Simulation summary

nitrogen substituting for oxygen in amorphous InGaZnO4 with a low density of 4.75 g/cm³, oxygen position formerly bound to one gallium (1.82 Å) and two indium atoms (2.06, 2.11 Å) by HSE (remark: a learned potential made the glass; not checked against measurements, and a related check on crystals missed; a single hole may be bound too weakly; one site in one model) → donor ionization energy (+1/0) 0.93 eV, (0/−1) defect level below the bottom of the conduction band 0.40 eV, (+1/0) defect level above the top of the valence band 1.79 eV, acceptor ionization energy (0/−1) 2.31 eV